DFT results

Within r2SCAN, an O atom (bonded to 1 In, 1 Ga and 2 Zn; 3.21 Å from the defect) at interstitial H (charge +1; as a hydroxyl; nearest metals Ga at 2.4 Å, Zn at 2.5 Å, Zn at 2.7 Å, Zn at 2.8 Å and Ga at 3.0 Å) in InGaZnO$_{4}$ with an amorphous structure (remark: not checked against measurements; a learned potential made the glass; without the cell's charged background, about 0.2 eV higher per unit of positive charge; with the core hole its sign may differ) is found to have an O 1s XPS binding energy shift (initial-state approximation) referenced to the mean of all O sites in the defect-free film of 0.34 eV and an initial-state O 1s core-level shift (CLS) from the same atom's binding energy in the pristine structure of 0.19 eV.